Simulation summary

With r2SCAN with spin–orbit coupling, we obtain for Ag3CuSe2 (I4132) a r2SCAN gap with SOC of 0.16 eV.

Calculations on C12H8N6O2S2 (No. 2) with r2SCAN with spin–orbit coupling yield a r2SCAN gap with SOC of 0.81 eV.

With r2SCAN with spin–orbit coupling, we obtain for Cs2Ac2Ti3O10 (No. 139) a r2SCAN gap with SOC of 2.34 eV.

Calculations on C8H8O (No. 14) with r2SCAN with spin–orbit coupling yield a r2SCAN gap with SOC of 3.22 eV.